Simulation summary

- Mg0.625Mn0.375Te [P63mc], random alloy: r2SCAN+rVV10 net spin moment 0.00 μB/atom
- Mn₂Fe₄Ga₂C [P4/mmm, #123]: r2SCAN with spin–orbit coupling orbital moments (spins along c, Mn) 0.010 μB, orbital moments (spins along c, Ga) -0.002 μB, orbital moments (spins along c, C) -0.002 μB, orbital moments (spins along a, Mn) 0.018 μB, orbital moments (spins along a, Ga) -0.002 μB, orbital moments (spins along a, C) -0.002 μB
- Hf₂ZrAuN [P4/mmm, #123], 197Au Mössbauer spectroscopy: r²SCAN quadrupole splitting (Au) 0.38 mm/s, field gradient Vzz (Au) 3.62 ×10²¹ V/m², field gradient's asymmetry (Au) 0.00
- zircon lutetium vanadate, lutetium self-interstitial, optimal growth conditions for forming the defect: r2SCAN with HSE06 band edges (remark: further charges may be stable) formation energy with Fermi level at valence band top (charge +1) 0.45 eV
- Ti₂CrB₆ [P6/mmm, #191]: r2SCAN with spin–orbit coupling magnetic anisotropy constant -0.11 MJ/m³, magnetic anisotropy energy -0.053 meV per magnetic atom
- Sc₂Au₄Zn₅ [Fmmm, #69], 197Au Mössbauer spectroscopy: r²SCAN quadrupole splitting (Au) -0.62 mm/s, field gradient Vzz (Au) -5.76 ×10²¹ V/m², field gradient's asymmetry (Au) 0.33
- YAlB₄ [Pbam, #55]: r²SCAN daylight through a 10 nm film 36 %
- Rb2PdC2 [P-3m1], at 300 K: r²SCAN frequency below which heat is carried in 100 nm grains (50%) 102 cm-1, frequency below which heat is carried in 100 nm grains (90%) 394 cm-1
- rock-salt zirconium(III) nitride, dilute limit of Pd doping: r²SCAN (remark: it replaces Zr) heat of solution at saturation 1.71 eV, change of volume 2.8 Å³ per solute atom
- SrMnFeP2 [I-4m2]: r2SCAN with spin–orbit coupling orbital moments (spins along c, Sr) -0.003 μB, orbital moments (spins along c, Mn) 0.009 μB, orbital moments (spins along c, Fe) 0.044 μB, orbital moments (spins along a, Sr) -0.002 μB, orbital moments (spins along a, Mn) 0.011 μB
- LaRh2IrB [P4/mmm], 193Ir Mössbauer spectrum: r²SCAN quadrupole splitting (Ir) -3.70 mm/s, field gradient Vzz (Ir) -24.0 ×10²¹ V/m², field gradient's asymmetry (Ir) 0.00
- Sr₉In₄N [I4/m, #87]: r²SCAN quadrupole coupling size (N) 1.23 MHz, highest NQR line (N) 0.924 MHz
- K₂CrO₃ [C2/c, #15]: r2SCAN with spin–orbit coupling orbital moments (spins along [0.64 0 1], Cr) -0.027 μB
- Ba2PtZrO6 [Fm-3m], La on Ba's site, in the growth that favours it most: r2SCAN with HSE06 band edges (remark: further charges may be stable) formation energy with Fermi level at valence band top (charge +1) -1.04 eV, formation energy with Fermi level at valence band top (charge 0) 1.67 eV
- Ba₈PtAg₂Au [P2/m, #10]: r²SCAN quadrupole coupling size (Au) 45.9 MHz, highest NQR line (Au) 26.0 MHz
- La3Ir2 [R-3], 193Ir Mössbauer spectrum: r²SCAN quadrupole splitting (Ir) -2.58 mm/s, field gradient Vzz (Ir) -15.9 ×10²¹ V/m², field gradient's asymmetry (Ir) 0.55
- CaPtAuIn₂ [P4/nmm, #129]: r²SCAN field gradient Vzz (Au) 1.87 ×10²¹ V/m², field gradient's asymmetry (Au) 0.00, quadrupole coupling size (Au) 24.7 MHz, highest NQR line (Au) 12.4 MHz
- Ag₄CuF₇ [P-1, #2]: r2SCAN+U electrons per atom (filled shells, Ag 4d) 9.8, band centre from the valence band top (filled shells, Ag 4d) -1.49 eV, electrons per atom (filled shells, Cu 3d) 9.1, band centre from the valence band top (filled shells, Cu 3d) -3.54 eV, electrons per atom (filled shells, F 2p) 5.7, band centre from the valence band top (filled shells, F 2p) -3.82 eV
- Bi₂O₂Te(103) [I4/mmm]/Sb₂Se₃(101) [Pnma] heterointerface: r2SCAN+rVV10 with HSE06 band edges conduction offset (film less substrate) -0.89 eV
- Y5Ir2Ga [I4/mcm], 193Ir Mössbauer spectrum: r²SCAN quadrupole splitting (Ir) -2.74 mm/s, field gradient Vzz (Ir) -17.7 ×10²¹ V/m², field gradient's asymmetry (Ir) 0.16
- ZnZrNb2O8 [P2]: r²SCAN rms displacement at 298 K (Nb, a) 0.069 Å, rms displacement at 298 K (Nb, b) 0.066 Å, rms displacement at 298 K (Nb, c) 0.061 Å, rms displacement at 298 K (O, a) 0.081 Å, rms displacement at 298 K (O, b) 0.082 Å, rms displacement at 298 K (O, c) 0.080 Å
- NaBa₃TaO₆ [R-3c, #167], substitutional lanthanum impurity at the barium site, optimal growth conditions for forming the defect: r2SCAN with HSE06 band edges (remark: further charges may be stable) formation energy with Fermi level in mid gap -0.94 eV
- CoNi₂Pt [P4/mmm, #123]: r²SCAN field gradient Vzz (Pt) -1.61 ×10²¹ V/m², field gradient's asymmetry (Pt) 0.00
- barium diazide [P2₁/m, #11], substitutional sulfur impurity at the nitrogen site, Wyckoff position 2e at (0.78, 0.25, 0.58): r2SCAN with HSE06 band edges (remark: further charges may be stable) classical barrier to nonradiative capture (hole capture at charge -1) 0.69 eV
- tetragonal double perovskite strontium zinc tungstate, p-type transport: HSE06 with spin–orbit coupling Seebeck coefficient at 300 K (doping 1e+18 per cm³) 674 μV/K, Seebeck coefficient at 300 K (doping 1e+19 per cm³) 476 μV/K, Seebeck coefficient at 300 K (doping 1e+20 per cm³) 288 μV/K, Seebeck coefficient at 300 K (doping 1e+21 per cm³) 136 μV/K
- C15H14AuCl2NS2 [C2/c], 197Au Mössbauer spectrum: r2SCAN+rVV10 quadrupole splitting (Au) 0.97 mm/s, field gradient Vzz (Au) 8.98 ×10²¹ V/m², field gradient's asymmetry (Au) 0.30
- CaBi₂Te₄ [R-3m, #166]: r2SCAN with spin–orbit coupling (remark: The undoped crystal's own electrons and holes change the coefficient by 10 μV/K or more up to 10¹⁸ per cm³ at 300 K, up to 10¹⁹ at 600 K and up to 10²⁰ at 900 K, and the second set's often at heavier doping and lower temperature too. Those values, of which some even have their sign reversed, hang on the gap, and on giving electrons and holes the same relaxation time. r2SCAN usually makes a gap too narrow. HSE06 gives these bands a gap of 0.16 eV) undoped Seebeck coefficient (c, 600 K) -13 μV/K, undoped Seebeck coefficient (c, 900 K) 51 μV/K
- BaZr₄(PO₄)₆ [R-3, #148], barium on the zirconium site, 6c site at fractional coordinates (0, 0, 0.15), growth optimized for forming this defect: r2SCAN with HSE06 band edges (remark: further charges may be stable) formation energy with Fermi level at valence band top (charge -1) 6.01 eV, formation energy with Fermi level at valence band top (charge -2) 8.31 eV
- ordered Hf₀.₅Zr₀.₅O₂ [P-1, #2], substitutional aluminum impurity at the hafnium site: r2SCAN with HSE06 band edges emission peak if radiative (electron capture at charge 0) 3.06 eV
- MgCo₃In₂ [P4/mmm, #123]: r²SCAN (remark: With all its spins parallel, the crystal lies 53 meV per spin above this order in r2SCAN, which is far less than in the model. So its spins don't follow the model, and none of these values can be relied on) Neel temperature 245 K, slowest magnon speed 68 km/s
- La₂AuZnSi₂ [P-6m2, #187]: r²SCAN elastic constant (C11) 165 GPa, elastic constant (C12) 56.4 GPa, elastic constant (C13) 58.7 GPa, elastic constant (C33) 111 GPa, elastic constant (C44) 49.3 GPa
- ordered CuTe₀.₅S₁.₅ [Cc, #9]: r²SCAN hole polaron mass 1.8 m_e